Computed values

Calculations on Ag substituting for Zn in Ca2ZnGa4Al3 (P-4m2) (1 in 4) with DFT-PBEsol yield a density of states N(E) averaged over approximately EF ± 0.4 eV of 0.227 states/eV per atom.